formula; space group; method; lowest zone-center optical phonon frequency (negative if imaginary) [1/cm]
triclinic VNIBr₃; #2; rVV10; 35.40